DFT results

* AuGe$_5$Se$_4$ in No. 139: r²SCAN occupied Se 4p band centre relative to E$_F$ -3.79 eV